We ran PET-OMAD-S (machine-learned potential) on Zn substituting for Cu in Cu2SnTe3 (Cm) (1 in 10) and found that its substitution energy E_sub is -0.37 eV.

When the (100) surface of Pb3Sn2SSe4 (I4/mmm) (8.5 Å film) is calculated with LDA, the valence band maximum below the vacuum level is 4.70 eV.